Computed values

We ran ωB97M-V//ωB97X-D3(BJ) on the gas-phase dissociation TiCl(OMe) → Ti(OMe) + Cl (remark: not checked against measurements; a ground state's spin is unsure) and found that its bond strength (BDE, 0 K) is 5.28 eV. We ran CCSD(T)//ωB97X-D3(BJ) on the gas-phase dissociation SiH2(PMe3) → SiH2 + PMe3 (remark: not checked against measurements) and found that its bond strength (BDE, 0 K) is 1.61 eV. We ran PBE0-D3(BJ)//ωB97X-D3(BJ) on the reaction SeOF(g) → SeO(g) + F(g) (remark: not checked against measurements) and found that its bond strength (BDE, 0 K) is 3.36 eV. When the gas-phase dissociation GaMe2(OtBu) → GaMe(OtBu) + CH3 is calculated with B2GP-PLYP-D3(BJ)//ωB97X-D3(BJ) (remark: not checked against measurements), the bond strength (BDE, 0 K) is 3.10 eV. When the gas-phase dissociation Se(OMe)2 → Se(OMe) + OCH3 is calculated with r2SCAN-D4//ωB97X-D3(BJ) (remark: not checked against measurements), the bond strength (BDE, 0 K) is 2.24 eV. When the gas-phase dissociation Mo(NtBu)Me2 → MoMe2 + NtBu is calculated with B2GP-PLYP-D3(BJ)//ωB97X-D3(BJ) (remark: not checked against measurements), the bond strength (BDE, 0 K) is 4.80 eV. When the gas-phase dissociation BMe(NH2) → B(NH2) + CH3 is calculated with ωB97M-V//ωB97X-D3(BJ) (remark: not checked against measurements), the bond strength (BDE, 0 K) is 2.84 eV. We ran ωB97M-V//ωB97X-D3(BJ) on the gas-phase dissociation ZrCl3(OSiMe3) → ZrCl2(OSiMe3) + Cl (remark: not checked against measurements) and found that its bond strength (BDE, 0 K) is 5.01 eV. When the gas-phase dissociation GaCl2(Me-amd) → GaCl2 + Me-amd (Me-amd: N,N'-dimethylacetamidinato) is calculated with ωB97M-V//ωB97X-D3(BJ) (remark: not checked against measurements), the bond strength (BDE, 0 K) is 4.11 eV. We ran ωB97M-V//ωB97X-D3(BJ) on the gas-phase dissociation AlH(OH)2 → Al(OH)2 + H (remark: not checked against measurements) and found that its bond strength (BDE, 0 K) is 3.72 eV. We ran r2SCAN-D4//ωB97X-D3(BJ) on the gas-phase dissociation ZnCpCl → ZnCl + Cp (remark: not checked against measurements) and found that its bond strength (BDE, 0 K) is 2.74 eV. When the reaction PH₂(SiH₃)(g) → PH(SiH₃)(g) + H(g) is calculated with B2GP-PLYP-D3(BJ)//ωB97X-D3(BJ) (remark: not checked against measurements), the bond strength (BDE, 0 K) is 3.36 eV. We ran ωB97M-V//ωB97X-D3(BJ) on the gas-phase dissociation SnMe2(CF3) → SnMe(CF3) + CH3 (remark: not checked against measurements) and found that its bond strength (BDE, 0 K) is 1.61 eV. When the fragmentation of BiO into bismuth and oxygen atoms in the vapor phase is calculated with B2GP-PLYP-D3(BJ)//ωB97X-D3(BJ) (remark: not checked against measurements), the bond strength (BDE, 0 K) is 3.77 eV. We ran CCSD(T)//ωB97X-D3(BJ) on the gas-phase dissociation Au(CNMe) → Au + CNMe (CNMe: methyl isocyanide) (remark: not checked against measurements) and found that its bond strength (BDE, 0 K) is 0.97 eV. When the gas-phase dissociation MgH(vinyl) → Mg(vinyl) + H is calculated with ωB97M-V//ωB97X-D3(BJ) (remark: not checked against measurements), the bond strength (BDE, 0 K) is 3.07 eV. We ran PBE0-D3(BJ)//ωB97X-D3(BJ) on the gas-phase dissociation Sb(vinyl)Cl2 → SbCl2 + C2H3 (remark: not checked against measurements) and found that its bond strength (BDE, 0 K) is 2.76 eV. We ran r2SCAN-D4//ωB97X-D3(BJ) on the gas-phase dissociation PMe2(SMe) → PMe2 + SMe (remark: not checked against measurements) and found that its bond strength (BDE, 0 K) is 2.70 eV. When the gas-phase dissociation CH2Ph → C7H6 (SMILES [CH]c1ccccc1) + H (parent molecule: benzyl radical) is calculated with B2GP-PLYP-D3(BJ)//ωB97X-D3(BJ) (remark: not checked against measurements; spin-contaminated; a ground state's spin is unsure), the bond strength (BDE, 0 K) is 4.66 eV. When the reaction SiCl(NH₂)₂(g) → Si(NH₂)₂(g) + Cl(g) is calculated with CCSD(T)//ωB97X-D3(BJ) (remark: not checked against measurements), the bond strength (BDE, 0 K) is 2.69 eV. We ran B2GP-PLYP-D3(BJ)//ωB97X-D3(BJ) on the gas-phase dissociation RhCp(CO)(NCMe) → Rh(CO)(NCMe) + Cp (NCMe: acetonitrile) (remark: not checked against measurements) and found that its bond strength (BDE, 0 K) is 3.21 eV. When the gas-phase dissociation InMe3(PMe3) → InMe3 + PMe3 is calculated with PBE0-D3(BJ)//ωB97X-D3(BJ) (remark: not checked against measurements), the bond strength (BDE, 0 K) is 0.78 eV. When the reaction ZrHF₃(g) → ZrF₃(g) + H(g) is calculated with r2SCAN-D4//ωB97X-D3(BJ) (remark: not checked against measurements), the bond strength (BDE, 0 K) is 3.04 eV. We ran B2GP-PLYP-D3(BJ)//ωB97X-D3(BJ) on the gas-phase dissociation 1-C4H8 → CH3CH2CHCH + H (parent molecule: 1-butene) (remark: not checked against measurements) and found that its bond strength (BDE, 0 K) is 4.66 eV.